First-principles data

compound & case & functional & remark & result \\
\hline
oxygen vacancy in TiN(001)/monoclinic ZrO₂(010)/TiN(001) capacitor stack with 5.5 nm⁻² of additional oxygen & N = 9.2×10¹³ cm⁻², m-ZrO₂ site coordinated to 3 Zr, 6.7 Å from the electrode's outermost plane at interface 1 & r2SCAN & one site in one model & defect charge state q at the Fermi level of the electrode 2 e; number of electrons transferred from the defect to the electrode (Bader) 0.74; shortest distance between Zr atoms across the vacancy 3.58 Å \\
F substituting for O in a stack of amorphous HfO₂ sandwiched between W(110) electrodes, with 6.2 nm⁻² of excess O & interface 1, a-HfO₂ side, 9.5 Å from the electrode's surface plane, site bonded to 4 Hf, 8.8×10¹³ /cm² & HSE06 & one site in one model & defect charge state q at the Fermi level of the electrode 1 e; number of electrons transferred from the defect to the electrode (Bader) 0.44; nearest-neighbour distance of the F atom (F–Hf) 2.2 Å; Bader partial charge of F -0.82 e \\
interstitial O in a TiN(001)/a-HfO₂/TiN(001) stack & site 9.0 Å from the electrode's outer plane (interface 1, in a-HfO₂), 8.6×10¹³ /cm² & LAK & one site in one model & defect charge state q at the Fermi level of the electrode -2 e; number of electrons transferred from the defect to the electrode (Bader) -0.96; Bader partial charge of O -1.34 e \\
La_Hf in the Pt(111)/a-HfO₂/Pt(111) stack & interface 2, a-HfO₂ side, 8.9 Å from the electrode's surface plane, site bonded to 7 O, 9.9×10¹³ /cm² & r2SCAN & one site in one model; the charge is unsure & defect charge state q at the Fermi level of the electrode -1 e \\
interstitial H in a Ti₃AlC(001)/a-HfO₂/Ti₃AlC(001) stack & site 9.2 Å from the electrode's outer plane (interface 1, in a-HfO₂), 7.2×10¹³ /cm² & r2SCAN & one site in one model; the oxide holds a little charge at the Fermi level & defect charge state q at the Fermi level of the electrode -1 e \\
an O vacancy in a stack of monoclinic HfO2(001) between TaC(001) electrodes & 6.3 Å from the electrode's outer plane at interface 1, in the monoclinic HfO2, at a site bonded to 3 Hf, 7.5×10¹³ per cm² & HSE06 & one site in one model & defect charge state q at the Fermi level of the electrode 0.00 e; number of electrons transferred from the defect to the electrode (Bader) 0.00; shortest distance between Hf atoms across the vacancy 3.32 Å \\
an O vacancy in a stack of orthorhombic Hf0.5Zr0.5O2 between W(001) electrodes & 9.0 Å from the electrode's outer plane at interface 2, in the orthorhombic Hf0.5Zr0.5O2, at a site bonded to 1 Hf + 2 Zr, 7.5×10¹³ per cm² & r2SCAN & one site in one model; another charge is nearly as low & defect charge state q at the Fermi level of the electrode 1 e; number of electrons transferred from the defect to the electrode (Bader) 0.24; distance between the closest Hf and Zr atoms across the vacancy 3.63 Å \\
Al on Hf's site in a stack of monoclinic HfO2(010) between Mo(110) electrodes & 10.4 Å from the electrode's outer plane at interface 1, in the monoclinic HfO2, at a site bonded to 7 O, 9.4×10¹³ per cm² & LAK & one site in one model & defect charge state q at the Fermi level of the electrode -1 e; number of electrons transferred from the defect to the electrode (Bader) -0.24; Bader partial charge of Al 2.60 e \\
an O vacancy in a stack of amorphous SiO2 between TiN(001) electrodes with 1.7 more O per nm² & 5.8 Å from the electrode's outer plane at interface 1, in the amorphous SiO2, at a site bonded to 2 Si, 8.6×10¹³ per cm² & HSE06 & one site in one model & defect charge state q at the Fermi level of the electrode 0.00 e; number of electrons transferred from the defect to the electrode (Bader) 0.01; shortest distance between Si atoms across the vacancy 2.42 Å \\
V_O in an a-Al₂O₃ stack with W(110) electrodes on both sides and 6.2 excess O/nm² & interface 2, a-Al₂O₃ side, 7.9 Å from the electrode's surface plane, site bonded to 3 Al, 8.8×10¹³ /cm² & LAK & one site in one model & defect charge state q at the Fermi level of the electrode 2 e \\
C substituting for O in a stack of amorphous SiO₂ sandwiched between Mo(110) electrodes, with 1.8 nm⁻² of excess O & interface 1, a-SiO₂ side, 9.0 Å from the electrode's surface plane, site bonded to 2 Si, 8.9×10¹³ /cm² & LAK & one site in one model & defect charge state q at the Fermi level of the electrode 0.00 e; number of electrons transferred from the defect to the electrode (Bader) -0.05; Bader partial charge of C -1.58 e \\